gaseous CH3CHF, name: 1-fluoroethyl radical by binary-encounter-Bethe (BEB) theory on Hartree-Fock orbitals with an ωB97M-V threshold => maximum of the total ionization cross section σ_ion(E) for electron collisions 5.90 Å²
gaseous WCl5(NEtMe), name: pentachloro(ethylmethylamido)tungsten by binary-encounter-Bethe (BEB) theory on Hartree-Fock orbitals with an ωB97M-V threshold (remark: not checked against measurements; Hartree-Fock's electronic state may differ from DFT's) => maximum of the total ionization cross section σ_ion(E) for electron collisions 28.4 Å², incident electron energy at maximum ionization cross section 74 eV